Within r2SCAN+rVV10, the reaction Si-CH3 + CH3OH → Si-OCH3 + CH4 of one molecule with one Si-CH3 bond in amorphous hydrogenated silicon carbide (a-SiC:H) containing 42 at.% hydrogen (Si<sub>40</sub>C<sub>44</sub>H<sub>60</sub> model) (at one 1.89 Å Si–C bond chosen for a low-energy product, with the attacked Si bonded to 4 C and the leaving C bonded to 3 H and 1 Si at 104°, 109° and 122° to the bond) (remark: the glass is a bond-switching model) is found to have a zero-point energy correction to the pre-reaction complex energy (relative to the free gas and the empty glass) of 0.07 eV, a ZPE(TS) − ZPE(free gas) − ZPE(empty glass) of -0.04 eV and a ZPE correction to the reaction energy (relative to the free gas and the empty glass, by-product removed to the gas phase) of -0.02 eV.
the aqueous equilibrium [Zn(C2H3O2)2(H2O)4] + C2H3O2⁻ ⇌ [Zn(C2H3O2)3(H2O)3]⁻ + H2O (ligand, in any protonation state: acetate) was studied in r2SCAN-D4/SMD//B3LYP-D4 with 12 explicit outer waters (remark: the same calculation in ωB97M-V/SMD missed its lab check; the method's mean absolute error on like measurements is 2.9 log units), where its base-10 logarithm of the binding constant K at 25 °C equals -0.5.
Within transition-state theory with Eckart tunneling on ωB97M-V//ωB97X-D3(BJ), the gas-phase ligand exchange BBr3 + SiCl4 → BBr2Cl + SiBrCl3 (remark: not checked against measurements) is found to have a common logarithm of the high-pressure limiting rate coefficient in cm³ molecule⁻¹ s⁻¹ at 100 °C of -33.6, a common logarithm of the high-pressure limiting rate coefficient in cm³ molecule⁻¹ s⁻¹ at 200 °C of -29.7, a common logarithm of the high-pressure limiting rate coefficient in cm³ molecule⁻¹ s⁻¹ at 300 °C of -27.0 and a common logarithm of the high-pressure limiting rate coefficient in cm³ molecule⁻¹ s⁻¹ at 400 °C of -25.2.
Y on Ta's site in amorphous TaB2 (mean over sites) was studied in RPBE on r2SCAN geometries (remark: not checked against measurements; a learned potential made the glass), where its substitution energy relative to bulk Y and bulk Ta equals 0.45 eV.
An O atom (bonded to 1 In and 2 Ga; 3.43 Å from the defect) at an O vacancy holding one H (charge -1; as H on metal; the missing O was bonded to 1 In and 2 Ga; nearest metals Ga at 1.6 Å, Ga at 2.0 Å, In at 2.2 Å, Ga at 3.3 Å and Ga at 3.3 Å) in amorphous In-Ga-O with In:Ga = 1:5 was studied in LAK on r2SCAN geometries (remark: such values missed their lab check; a learned potential made the glass; metals trap two of the electrons, and in HSE06 such forms are almost never as stable as charge +1), where its ¹⁷O C_Q equals 3.25 MHz.
Within harmonic transition-state theory on RPBE//rev-vdW-DF2, the reaction SiCl4* → SiCl3* + Cl* on Ni/Si-terminated NiSi(111) precovered with 1.9 (EtCp) per nm² (1.54 nm² cell) (remark: may be too fast, as any rise to the separated fragments isn't counted; the reactant is unbound in this method, so this means little) is found to have a lg(k<sub>fwd</sub>/s⁻¹) at 200 °C of 1.4, a lg(k<sub>fwd</sub>/s⁻¹) at 300 °C of 3.3 and a lg(k<sub>fwd</sub>/s⁻¹) at 400 °C of 4.7.
Within rev-vdW-DF2//r2SCAN+rVV10, the ligand transfer F* + CH3COOH → CH3COO* + HF, which hands CH3COO to a top Hf atom (originally bonded to 5 F and 3 O) on fluorinated monoclinic HfO<sub>2</sub>(-111) surface at a F coverage of 18.3 nm⁻² (cell area 1.31 nm²) (remark: r2SCAN+rVV10 missed its lab check on barriers; a lower path may exist; other bonds change too; the saddle may be that of another motion; the starting site has a lower form; the surface is metastable, as it has a lower form) is found to have a ΔE‡ relative to the adsorbed state of 1.72 eV, a transition-state energy relative to the separated reactants of 0.48 eV and an activation energy of the reverse reaction, measured from the adsorbed products of 0.84 eV.
The reaction Hf-O + NH3 → Hf-NH2 + H-O of one molecule with one Hf-O bond in amorphous phase of La<sub>2</sub>Hf<sub>2</sub>O<sub>7</sub> (minimum over the sampled bonds of this type) was studied in r2SCAN on r2SCAN+rVV10 geometries (remark: barely checked against measurements; a learned potential made the glass; probably about 0.2 eV too low, to judge by coupled cluster on molecules; the search is unsure in glasses with a metal; the attacked bond doesn't fully break; a higher saddle may lie on the way), where its E(TS) − E(free molecule) − E(empty glass) equals 1.02 eV.
Silicon on the gallium site adjacent to beryllium on the gallium site in beta-gallium oxide (C2/m, No. 12) (lowest-energy structure taken separately for each charge) was studied in hybrid DFT (HSE06) (remark: not checked against measurements), where its lowest principal elastic dipole moment at charge 0 (positive sign: defect expands the lattice) equals -17.1 eV, its intermediate eigenvalue of the elastic dipole tensor in charge state 0 (positive for lattice expansion) equals -15.6 eV and its largest principal value of the elastic dipole tensor in charge state 0 (positive for lattice expansion) equals -11.3 eV.
Within r2SCAN+rVV10, the etch step *Ta + *OH + HI(g) → *Ta-I + H2O(g) (HI turning OH into H2O) on amorphous Ta<sub>2</sub>O<sub>5</sub> surface bearing 4.7 OH per square nanometer (site Ta initially bonded to O at 1.86, 1.90, 1.93, 1.97, 2.16 and 2.17 Å, 1.27 nm² cell) (remark: one patch of a glass that a learned potential made; the surface is metastable, as it has a lower form) is found to have a Δμ per cell along the outward normal (final minus initial surface, any gaseous product removed) of -0.44 e Å.
Within ωB97M-V//ωB97X-D3(BJ), an intermediate species in the vapor-phase oxidative addition Ni(CO)<sub>3</sub> + PH<sub>3</sub> → NiH(PH<sub>2</sub>)(CO)<sub>3</sub> (singlet spin state, old bonds retained alongside the new) (remark: not checked against measurements) is found to have a relative enthalpy at 298 K (vs. separated reactants) of -15.9 kJ mol⁻¹.
the bond-breaking step that turns adsorbed SiHI<sub>3</sub> into adsorbed SiI<sub>3</sub> plus hydrogen adatom on Co/Si-terminated CoSi<sub>2</sub>(110) was studied in harmonic transition-state theory on RPBE//rev-vdW-DF2 (remark: it probably has a faster way to split; the saddle is mainly another motion than the bond's breaking; the reactant is unbound in this method, so this means little), where its lg(k<sub>fwd</sub>/s⁻¹) at 200 °C equals 13.0, its lg(k<sub>fwd</sub>/s⁻¹) at 300 °C equals 13.1 and its lg(k<sub>fwd</sub>/s⁻¹) at 400 °C equals 13.1.